Computed values

InRuSc (P-62m, hexagonal), (10-10)-oriented surface, 17.5 Å slab by r²SCAN → surface energy 1.4 J m⁻²
Sr3CaZn2 (P4mm), (110) surface, 10.9 Å film by GGA-PBEsol → surface energy 0.5 J m⁻²
TaRhP (Pnma), (001) surface, 14.3 Å film by HSE (remark: doubtful: it includes the strain energy of another functional's geometry) → surface energy 2.4 J m⁻²
Y2CaTe3 (P-3m1, trigonal), (11-20)-oriented surface, 10.9 Å slab by r²SCAN → surface energy 0.8 J m⁻²
In2PdIrMg4 (P-6m2, hexagonal), (11-20)-oriented surface, 11.5 Å slab by HSE (remark: doubtful: it includes the strain energy of another functional's geometry) → surface energy 1.1 J m⁻²
Sc2Ru3Al (Cmmm), (010) surface, 13.1 Å film by GGA-PBEsol → surface energy 2.1 J m⁻²
PdRb2Se2 (Immm, orthorhombic), (1 0 0)-oriented surface, 5.7 Å slab by MACE-MPA-0 (machine-learned potential) → surface energy 0.5 J m⁻²
ZrTiSi (I4/mmm), (001) surface, 7.3 Å film by r²SCAN+SOC → surface energy 1.8 J m⁻²